DFT results

1. SbAlP2 [R3m]: PET-OMat-S (machine-learned potential) volume 26.5 Å^3/atom